Pnma PdSi(101) on Fm-3m NaI(110), fit 2
functional: r2SCAN+rVV10 with HSE06 band edges
remark: this method failed a lab check: a barrier's change between two metals on one substrate
barrier height ΦBn: 2.10 eV
barrier height ΦBp: 2.37 eV

film of Ag(111) on anatase-structured TiO₂(101)
functional: r2SCAN+rVV10
interfacial separation: 2.26 Å

film of Ir(001) on BeAl₂O₄(100)
functional: r2SCAN+rVV10
remark: this method failed a lab check: a work of adhesion's change between two substrates
work of separation: 1.99 J/m2
work of adhesion (capped at twice the metal surface energy): 1.99 J/m2
contact angle (CA): 116 °

Ti₅Si₃ on a CdSe(0001) substrate
functional: r2SCAN meta-GGA
specific interfacial energy: -0.273 J/m2

Rh(100) [Fm-3m]/Y₂BiO₂(001) [I4/mmm] interface
functional: r2SCAN+rVV10
work of separation: 3.70 J/m2
minimum interfacial distance: 3.11 Å
ΔΦ (Rh relative to Y₂BiO₂): 1.12 eV

Fm-3m TiC(100) on F-43m AlSb(100)
functional: r2SCAN+rVV10 with HSE06 band edges
remark: this method failed a lab check: a barrier's change between two metals on one substrate
barrier height ΦBn: 1.44 eV
barrier height ΦBp: 0.118 eV

MoS₂(0001) [P6₃/mmc]/Al₅C₃N(0001) [P6₃/mmc]
functional: r2SCAN+rVV10 with HSE06 band edges
VBO (MoS₂ − Al₅C₃N): -0.261 eV
CBO (MoS₂ − Al₅C₃N): -1.12 eV

Fm-3m ScN(100) on Ia-3 Lu2O3(100)
functional: r2SCAN+rVV10
work of separation: 1.27 J/m2
minimum interfacial distance: 2.01 Å
interfacial dipole: 0.288 eV

Co₂Rh₂Be₃Si [P-4m2]
functional: r2SCAN meta-GGA
mean atomic volume: 10.0 Å³/atom

Ti(10-10) [P6₃/mmc] on top of GaN(100) [F-43m]
functional: r2SCAN+rVV10 with HSE06 band edges
remark: this method failed a lab check: a barrier's change between two metals on one substrate
barrier height ΦBn: 0.570 eV
barrier height ΦBp: 2.43 eV
expt.: Ti on GaN: Schottky barrier for electrons = 0.6 eV (chemically cleaned, air-exposed surface, SXPS), Schottky barrier for holes = 2.3 eV (p-type, chemically cleaned, air-exposed, SXPS)

P21/c La2Si2O7(011) on F-43m GaP(110)
functional: r2SCAN+rVV10
work of separation: 0.829 J/m2
minimum interfacial distance: 1.95 Å
interfacial dipole: -3.11 eV

TaS₂(0001) [P6₃/mmc]/NbIr₃(100) [Pm-3m] interface, coincidence cell 2
functional: r2SCAN+rVV10
work of separation: 2.76 J/m2
minimum interfacial distance: 2.26 Å
ΔΦ (TaS₂ relative to NbIr₃): 0.980 eV

WSi₂ on a Ge(001) substrate
functional: r2SCAN with HSE06 band edges
remark: this method failed a lab check: a barrier's change between two nitrides or other such compounds on Si or Ge
barrier height ΦBn: 0.671 eV
barrier height ΦBp: -0.0188 eV

Ge/In0.1875Al0.625Ga0.1875P on Ge(110)
functional: HSE06+SOC
VBO (Ge − In₀.₁₈₇₅Al₀.₆₂₅Ga₀.₁₈₇₅P): 1.32 eV
calculated band gap of Ge: 0.716 eV
calculated band gap of In₀.₁₈₇₅Al₀.₆₂₅Ga₀.₁₈₇₅P: 2.12 eV

NaCuSi₃S₇ [P3₁], (0001) surface plane
functional: r2SCAN meta-GGA
specific surface energy: 0.33 J/m2

AlInP₂(100) [P-4m2] [zincblende (110)]/Ba₂CaWO₆(101) [I4/m], coincidence cell 4
functional: r2SCAN+rVV10 with HSE06 band edges
VBO (AlInP₂ − Ba₂CaWO₆): 1.63 eV
CBO (AlInP₂ − Ba₂CaWO₆): -0.426 eV

P-3m1 MgI2(01-11) on I-42d MgSiAs2(110)
functional: r2SCAN+rVV10 with HSE06 band edges
VBO (MgI₂ − MgSiAs₂): -0.908 eV
CBO (MgI₂ − MgSiAs₂): 1.47 eV

P42/nmc ZrO2(101) on P63/mmc MoS2(0001)
functional: r2SCAN+rVV10 with HSE06 band edges
VBO (ZrO₂ − MoS₂): -2.47 eV
CBO (ZrO₂ − MoS₂): 1.78 eV

KNbO₃–PbTiO₃ heterointerface, strained to KNbO₃ (001)
functional: a dielectric-dependent hybrid+SOC
VBO (KNbO₃ − PbTiO₃): -1.00 eV
calculated band gap of KNbO₃: 2.89 eV
calculated band gap of PbTiO₃: 2.36 eV

Ca₃MgHf₃ZrO₁₂ [R3]
functional: r2SCAN meta-GGA
bulk elastic modulus: 143 GPa

CaMg₂N₂(0001) [P-3m1]/RbHoSe₂(10-14) [R-3m]
functional: r2SCAN+rVV10 with HSE06 band edges
remark: 4f levels left out
VBO (CaMg₂N₂ − RbHoSe₂): 0.487 eV
CBO (CaMg₂N₂ − RbHoSe₂): 1.23 eV

RuAl(100) [Pm-3m] on top of ThOS(001) [P4/nmm]
functional: r2SCAN+rVV10 with HSE06 band edges
remark: this method failed a lab check: a barrier's change between two metals on one substrate
barrier height ΦBn: -0.0542 eV
barrier height ΦBp: 1.90 eV

MnFe6CoRhPt [P4mm], (105) surface
functional: r2SCAN meta-GGA
specific surface energy: 2.31 J/m2

Fm-3m Th(111) on Pmc21 AlGaN2(010) [wurtzite (10-10)]
functional: r2SCAN+rVV10 with HSE06 band edges
remark: this method failed a lab check: a barrier's change between two metals on one substrate
barrier height ΦBn: 1.49 eV
barrier height ΦBp: 2.90 eV